Calculated properties

| Formula | Space group | Case | Functional | Result | measured |
|---|---|---|---|---|---|
| Ta<sub>3</sub>Hf<sub>2</sub>C<sub>5</sub> | C2/m | - | PBE | density of states within about 0.2 eV of the Fermi energy 0.266 states/eV per atom | - |
| TaTiSiGe | Pmm2 | +1.6% (010) biaxial strain, out-of-plane dimension fixed | PBE | density of states within about 0.2 eV of the Fermi energy 0.516 states/eV per atom | - |
| FeCoPtNi | Pmmm | -1% biaxial strain in the (001) plane | PBEsol | density of states within about 0.2 eV of the Fermi energy 0.741 states/eV per atom; mean Fermi speed 3.608 10⁵ m/s; spin polarization near the Fermi level -45.35 %; largest on-site spin moment 2.893 μ_B | - |
| AgNSe<sub>2</sub> | Imm2 | - | PBE+D3(BJ) | density of states within about 0.2 eV of the Fermi energy 0.498 states/eV per atom; mean Fermi speed 4.782 10⁵ m/s | - |
| L10-ordered GaMn | - | under 6 GPa pressure | r2SCAN | density of states within about 0.2 eV of the Fermi energy 0.403 states/eV per atom; mean Fermi speed 6.174 10⁵ m/s; spin polarization near the Fermi level -30.52 %; largest on-site spin moment 2.874 μ_B | - |
| B2 AuLi | - | under +3% shear between [001] and [110] | PBEsol | density of states within about 0.2 eV of the Fermi energy 0.250 states/eV per atom; strain energy per atom 2.197 meV/atom; shear stress 1.545 GPa | - |
| NiPtSi<sub>2</sub> | Pmn2<sub>1</sub> | +3% axial strain in the [010] direction | PBE | density of states within about 0.2 eV of the Fermi energy 0.286 states/eV per atom | - |
| NbSc<sub>2</sub>BaO<sub>6</sub> | R32 | - | PBE | density of states within about 0.2 eV of the Fermi energy 0.499 states/eV per atom | - |
| Cu6SnGe | Pmm2 | -0.8% uniaxial strain along [010] | PBE | density of states within about 0.2 eV of the Fermi energy 0.279 states/eV per atom; strain energy per atom 0.235 meV/atom; longitudinal stress in uniaxial tension (+) or compression (−) -0.542 GPa | - |
| AuYH4 | Cmmm | - | PBE | density of states within about 0.2 eV of the Fermi energy 0.082 states/eV per atom | - |
| IrRu | P-3m1 | - | PBE | density of states within about 0.2 eV of the Fermi energy 0.913 states/eV per atom; mean Fermi speed 5.020 10⁵ m/s; Drude ħω_p (rms average over x, y and z) 7.744 eV; intraband plasma energy for polarisation parallel to the basal plane 8.148 eV; c-axis Drude plasma frequency 6.866 eV; ρ × λ (directional average) 5.260 10⁻¹⁶ Ω m² | - |
| TiCd | P4/nmm | - | WC | density of states within about 0.2 eV of the Fermi energy 0.616 states/eV per atom; mean Fermi speed 3.572 10⁵ m/s | - |
| Ru<sub>5</sub>NbAl<sub>4</sub> | P4/m | under +4.5% shear between [110] and [001] | PBEsol | density of states within about 0.2 eV of the Fermi energy 0.572 states/eV per atom; strain energy per atom 10.73 meV/atom; shear stress 5.563 GPa | - |
| TiRuC | P-62m | on the lattice of ZrRuC | PBE | density of states within about 0.2 eV of the Fermi energy 0.703 states/eV per atom | - |
| SnMg | Fm-3m | - | PBEsol | density of states within about 0.2 eV of the Fermi energy 0.602 states/eV per atom; mean Fermi speed 9.867 10⁵ m/s | - |
| Sn | Pm-3m | - | PBE | density of states within about 0.2 eV of the Fermi energy 0.592 states/eV per atom; mean Fermi speed 13.02 10⁵ m/s; isotropic shear modulus μ (Hill approximation) 13.43 GPa; Young's modulus (Voigt–Reuss–Hill average) 36.82 GPa; elastic tensor component C<sub>11</sub> 107.0 GPa; elastic tensor component C<sub>12</sub> 17.56 GPa | Sn (I41/amd): shear modulus = 17.2 GPa; Sn (β (tetragonal), I41/amd): Young's modulus = 44 GPa |
| B1 SiC | - | - | PBE+D3(BJ) | density of states within about 0.2 eV of the Fermi energy 0.145 states/eV per atom | - |
| TaTiSi2 | Cmmm | - | r2SCAN | density of states within about 0.2 eV of the Fermi energy 0.482 states/eV per atom | - |
| PtRhRu<sub>2</sub> | P2/m | under 5 GPa pressure | PBEsol | density of states within about 0.2 eV of the Fermi energy 1.158 states/eV per atom; mean Fermi speed 4.665 10⁵ m/s | - |
| Rh<sub>2</sub>LaB<sub>2</sub>C | I4/mmm | same cell size and shape as LaNi<sub>2</sub>B<sub>2</sub>C | r2SCAN | density of states within about 0.2 eV of the Fermi energy 0.313 states/eV per atom | - |
| AlFeSc<sub>2</sub>O<sub>6</sub> | C2/m | - | PBE | density of states within about 0.2 eV of the Fermi energy 0.266 states/eV per atom; spin polarization near the Fermi level -64.92 % | - |
| TaNbCN | R3m | +4.5% shear strain between [1-100] and [0001] | WC | density of states within about 0.2 eV of the Fermi energy 0.296 states/eV per atom; mean Fermi speed 7.550 10⁵ m/s | - |
| Ni<sub>2</sub>Pd<sub>2</sub>GeSi<sub>3</sub> | Pm | - | BLYP | density of states within about 0.2 eV of the Fermi energy 0.321 states/eV per atom | - |
| MoTiN<sub>2</sub> | P4/mmm | - | optB86b-vdW | density of states within about 0.2 eV of the Fermi energy 0.590 states/eV per atom; mean Fermi speed 5.287 10⁵ m/s | - |